{"formula": "Nb₃C₂As", "sg": "P6₃/mmc, hexagonal", "xc": "r2SCAN+D3(BJ)", "cell volume per atom [Å³ per atom]": 13}
{"formula": "Nb2S", "sg": "P4/nmm", "case": "+1% uniaxial strain along [110]", "xc": "HSE06+D3(BJ)", "cell volume per atom [Å³ per atom]": 16}
{"formula": "Ga₂CuLiSe₂S₂", "sg": "C2, monoclinic", "xc": "r²SCAN", "electron effective mass [m_e]": 0.19}
{"formula": "NbTa₅C₄", "sg": "P4/m, tetragonal", "case": "pressurized to 1.5 GPa", "xc": "r2SCAN+SOC", "near-Fermi-level density of states (DOS, window half-width ≈ 0.2 eV) [states/eV per atom]": 0.386}